Calculated properties

Crystal, Space group, System, Functional, Remark, Result
Al7BN8, Cm, "niobium substitutional on aluminum (NbAl), chemically ordered alloy, 4b site, 4 N neighbors, mean bond length 1.90 Å", r²SCAN with HSE06 band edges, less sure for a partly filled d or f shell; the host's gap may be too narrow, (2+/+) CTL above the VBM 2.95 eV; (2+/+) CTL below the CBM 2.14 eV; (+/0) CTL above the VBM 3.57 eV; donor ionization energy (+/0) 1.52 eV; acceptor ionization energy (0/-) 4.25 eV; (0/-) CTL below the CBM 0.84 eV
beta-N4Si3, -, gadolinium substitutional on silicon (GdSi), HSE, the carriers may be the host's own; a charge may not be stable; the host's gap may be too narrow; not checked against measurements; 4f levels left out, (-/3-) CTL above the VBM 5.63 eV; (-/3-) CTL below the CBM 0.13 eV